intermetallic ScAl (space group No. 221), vacancy-mediated migration of vanadium, on Sc's site, paired with a vacancy of Sc by r2SCAN -> net atomic charge of V from Bader analysis, lowest-energy state 0.18 e, V magnetic moment in the lowest-energy configuration 2.32 μ_B, ΔV_rel (ground state) -17.9 Å3, closest V-Al contact in the lowest-energy structure 2.75 Å, closest V-Sc contact in the lowest-energy structure 3.28 Å
added V atom in a-NbN, relaxed from the largest voids, mean over sites by r2SCAN (remark: a learned potential made the glass) -> Bader partial charge of vanadium at the transition state of the lowest-activation-energy hop 1.10 e, Bader volume of V at the transition state of the easiest hop 11.4 Å3, V magnetic moment at the saddle point of the easiest hop 0.8 μ_B, nearest-neighbor distance of V at the saddle point of the lowest-barrier hop 1.91 Å
Si (space group No. 194), substitutional vanadium atom occupying the silicon site at the (0001) stacking fault of type I3 (T2), charge +1 by r2SCAN (remark: the charge may not stay on the guest; the cell has no gap, so the charge may not stay on the guest) -> Bader charge of V at the site nearest the fault plane 0.92 e, distance between vanadium and its closest atom, for V on the site nearest the fault plane 2.426 Å, QTAIM charge of V at a site remote from the fault 0.93 e, d_NN(V) far from the fault 2.431 Å
V substituting for Ti in amorphous Ru50Ti50, mean over sites by r2SCAN (remark: a learned potential made the glass) -> Bader charge on the V atom 0.94 e, volume assigned to vanadium by Bader partitioning of the charge density 10.3 Å3, magnetic moment of V 0 μ_B, nearest-neighbor distance of V 2.42 Å